When strontium zinc tungstate(100) surface (I4/m) (thickness t = 11.1 Å) is calculated with DFT (r2SCAN), the surface energy is 1.21 J/m2.

We ran DFT (LDA) on Zn₄HgS₂Te₃(112̄0) surface (R3m) (thickness t = 6.2 Å) (remark: doubtful: it includes the strain energy of another functional's geometry) and found that its surface energy is 0.42 J/m2.

We ran hybrid DFT (HSE06) on PdRh(112̄0) surface (P3m1) (thickness t = 9.5 Å) (remark: doubtful: it includes the strain energy of another functional's geometry) and found that its surface energy is 1.96 J/m2.

When Ti₃Sb(111) surface (Pm3̄m) (thickness t = 7.1 Å) is calculated with DFT-PBEsol, the surface energy is 1.49 J/m2.